Formula & Symmetry & Case & Theory & Remark & Result \\
\hline
Fe2Pt2PdNi2 & C2/m & (001) surface, 11.7 Å film & rMS-RPBEl & - & density of electronic states g(E) within roughly 0.2 eV on either side of the Fermi level 0.770 states/eV per atom; spin polarisation of the electronic states near the Fermi level -59.43 %; maximum atom-resolved spin moment 3.404 μB \\
HfBeSi & P6_3/mmc, #194 & (11-20) facet, 9.2-Å-thick slab & HSE06 & doubtful: the run may have ended in a false, metastable or unconverged electronic or spin state & E_vac − EF 4.7 eV \\